ceria (cerium dioxide) in #225, lead at the cerium position by DD-RSH-CAM (remark: spin-orbit coupling matters here, and is left out; r2SCAN misplaces the host's 4f levels; not converged with the cell's size; a charge may not be stable) → ε(+3/+4) − E$_{v}$ 1.01 eV, E$_{c}$ − ε(+3/+4) 4.12 eV
amorphous gallium zinc oxide with an atomic Ga:Zn ratio of 5:1, Ga atom (bonded to 4 O at 1.80 to 1.90 Å) (the lower in coupling of 2 such), undefected host, quenched structure no. 3 by HSE06 on r2SCAN geometries (remark: such values missed their lab check; a learned potential made the glass) → ⁷¹Ga C_Q -16.0 MHz
wurtzite AlN, C$_\text{N}$–Mg$_\text{Al}$ center, charge +1, spin 1/2, about C1 symmetry, nucleus: Al with 3 N at 1.85 to 1.90 Å and 1 C at 2.25 Å, 2.25 Å from the atom with the most spin by DD-PBE0 on HSE06 geometries (remark: this charge is never the stable one) → ²⁷Al C$_{Q}$ 14.5 MHz, N↑ − N↓ in the atom's Voronoi cell 0.040 electrons
aqueous reaction of H$_{3}$PO$_{4}$ with the Ga-silicate model cluster [Ga(OH)$_{3}$-OSi(OH)$_{3}$]⁻ to break the Ga-O bond, 3 additional explicit H₂O, etchant at 1 mol L⁻¹, path starting with binding of the new group at the metal center by ωB97M-V/SMD//B3LYP-D4 (remark: this method missed its lab check; includes the metal's uptake of water; the metal may hold too few waters; forms with a further bridge, which can be much lower, were left out) → electronic energy of INT1 (scissile bond intact, new group other than water bound to the metal) relative to the isolated reactants -123.5 kJ mol⁻¹, E$_{el}$(product complex) − E$_{el}$(separated reactants) -113.5 kJ mol⁻¹
H$_{2}$O* dissociation to OH* + H* on I/Mo(321) with 6.3 I atoms/nm², simulation cell of 1.11 nm² in the surface plane by harmonic transition-state theory on r2SCAN+rVV10//rev-vdW-DF2 (remark: the same calculation in rev-vdW-DF2 missed its lab check on clean surfaces' barriers; any barrier to entering the layer is left out) → log10 of the reactive sticking coefficient at 300 °C, neglecting site blocking by the layer -0.1
amorphous In-Ga-Zn oxide (In:Ga:Zn = 2:1:1), O atom (neighbours In at 2.07 Å (which has 7 O), In at 2.11 Å (5 O), In at 2.11 Å (5 O); 2.39 Å from the defect) at an O vacancy holding one H (charge -1; as H on metal; the missing O was bonded to 1 In, 2 Ga and 1 Zn; nearest metals Ga at 1.6 Å, Ga at 1.6 Å, Zn at 2.1 Å, In at 2.1 Å and In at 3.7 Å) by HSE06 on r2SCAN geometries (remark: such values missed their lab check; a learned potential made the glass; it may ionize in a larger cell; metals trap two of the electrons, and in HSE06 such forms are almost never as stable as charge +1) → ¹⁷O quadrupolar coupling constant C_Q 5.71 MHz, EFG asymmetry parameter η 0.29
amorphous 2:1:3 indium-gallium-zinc oxide, O atom (bonded to 3 In and 1 Zn at 1.97 to 2.25 Å), undefected host, quenched structure no. 4 by r²SCAN (remark: such values missed their lab check; a learned potential made the glass) → ¹⁷O quadrupolar coupling constant C_Q -2.46 MHz, EFG asymmetry parameter η 0.50
bare θ-TaN(0001), Ta termination, ordered monolayer of the phosphonic acid C12H27O3P (R-PO(OH)2 → RPO3H* + ½ H2, R = dodecyl), packing density 4.48 molecules/nm², 1 per supercell by rev-vdW-DF2 (remark: not checked against measurements; the uncoated surface has a lower, rebuilt form) → energy change per molecule on reaction of the gas with the uncoated surface (negative if energy is released) -4.08 eV, monolayer formation energy per unit area from the uncoated surface and the gas (negative if favourable) -18.3 eV/nm²